- reaction Ru(CH2CHCH2)2(cod)* → Ru(cyclo[CCH2CH2CHCHCH2CH2CH])(CH2CHCH2)2* + H* on Ru(0001) precovered with 1.9 CH2CHCH2 per nm², 1.59 nm² cell, cod: 1,5-cyclooctadiene: rev-vdW-DF2 (remark: this method missed its lab check on clean surfaces' barriers; the barrier may be too high, as the path starts above the reactants' lowest state; any barrier to entering the layer is left out) ETS − E(gas-phase reactant) 0.02 eV
- reaction Rh(EtCp)(chd)* → Rh(cyclo[C(CHCH3)CHCHCHCH])(chd)* + H* on Rh(211) precovered with 1.1 (EtCp) per nm², 1.78 nm² cell, chd: 1,3-cyclohexadiene: RPBE//rev-vdW-DF2 (remark: DFT didn't follow the whole path) ETS − E(gas-phase reactant) 0.90 eV
- reaction MoH2Cp2* → MoH2(cyclo[CCHCHCHCH])(Cp)* + H* on Mo(321) precovered with 10.8 H per nm², periodic surface cell of 1.67 square nanometres: r²SCAN+rVV10//rev-vdW-DF2 (remark: the same calculation in rev-vdW-DF2 missed its lab check on clean surfaces' barriers) ETS − E(gas-phase reactant) -3.13 eV, ΔEa,app (covered − clean), with gas-phase reference states 1.50 eV
- the reaction Ir(MeCp)(cod)* → Ir(cyclo[CCH2CH2CHCHCH2CH2CH])(MeCp)* + H* on Ir(111) precovered with 3.7 NH per nm², 1.61 nm² cell, cod: 1,5-cyclooctadiene: rev-vdW-DF2 (remark: this method missed its lab check on clean surfaces' barriers; the layer has a lower arrangement that the search missed; the search may have missed a lower arrangement of the layer; any barrier to entering the layer is left out) ETS − E(gas-phase reactant) -0.02 eV